Q: What does r2SCAN give for Li₅Zn₂Ni₃In₅O₁₅ (#5)?
A: The E_f is -1.7 eV/atom.

Task: estimate the r2SCAN result for BeAlSnP₃ (#44).
Answer: E_f -0.4 eV/atom

Q: What does r2SCAN give for ZnIn₂SnP₄ (#111)?
A: The E_f is -0.3 eV/atom.

Task: estimate the r2SCAN+U result for hexagonal perovskite barium nickelate.
Answer: E_f -1.9 eV/atom

Task: estimate the r2SCAN result for LiCu₂Ge (#225).
Answer: E_f -0.2 eV/atom

Task: estimate the LDA result for Ti₂V₂W₂MoZn (#99).
Answer: E_f -0.1 eV/atom

Q: What does r2SCANh give for MgAl₂SiN₄ (#121)?
A: The E_f is -1.5 eV/atom.

Q: What does HSE06 give for Al₂WO₆ (#136)?
A: The E_f is -2.7 eV/atom.

Q: What does r2SCAN+rVV10 give for InAl₃Sb₄ (#215)?
A: The E_f is -0.2 eV/atom.

Task: estimate the r2SCAN+rVV10 result for CdTe₃ (#140).
Answer: E_f -0.2 eV/atom

Task: estimate the r2SCAN result for Fe₃Co₂ (#139).
Answer: E_f -0.2 eV/atom

Q: What does HSE06 give for NaTaO2 (P63/mmc)?
A: The E_f is -2.3 eV/atom.

Task: estimate the r2SCAN result for Ba₃Be₄Si₄B₄O₂₁ (#31).
Answer: E_f -3.0 eV/atom

Q: What does r2SCAN+rVV10 give for LiY₆Al₃Se₁₄ (#143)?
A: The E_f is -1.8 eV/atom.

Task: estimate the r2SCAN+rVV10 result for Ag₂MgGeTe₄ (#7).
Answer: E_f -0.3 eV/atom

Task: estimate the r2SCAN result for NdZn₄Ge (#187).
Answer: E_f -0.3 eV/atom